orthorhombic MoO₃·H₂O [Cmcm, #63]; r2SCAN+rVV10; density 3.59 g/cm³; cohesive energy 4.78 eV/atom; vs measured: H2MoO4 (phase not stated): density 3.112 g/cm³
Cu2Th3As2O4 [I4/mmm], temperature: 300; Boltzmann equation in PET-MAD, on a structure that the potential relaxed and DFT didn't; share of the lattice thermal conductivity that is tunnelling between modes at 300 K by the Boltzmann equation in a learned potential 7 %; share of the heat-carrying phonons' scattering that is by four-phonon collisions at 300 K by the Boltzmann equation in a learned potential 16 %; free path beyond which half of the heat is carried at 300 K by the Boltzmann equation in a learned potential 10.3 nm
tetragonal Li₂RhH₃ [I4/mmm, #139]; r2SCAN+rVV10; formation energy -0.39 eV/atom
rhombohedral BiSbSe₂S [R3m, #160]; r2SCAN+rVV10; lowest optical vibration at Γ 42 cm⁻¹; highest vibration at Γ, with the longitudinal shift 247 cm⁻¹; mean frequency of the polar vibrations 75 cm⁻¹